r²SCAN+rVV10 predicts that one Li atom on free-standing monolayer 1H-MoS2 with O in place of one S of the upper face (at the transition state for passing through) has a shortest Li-S distance of 2.28 Å and a deformation energy of the sheet of 3.08 eV.

r²SCAN+rVV10 gives Li adatom on free-standing O-doped 1H-WS₂ monolayer (one upper-face S replaced by O) (at the saddle point for penetration through the sheet) a shortest Li-S distance of 2.29 Å and a deformation energy of the sheet of 3.35 eV.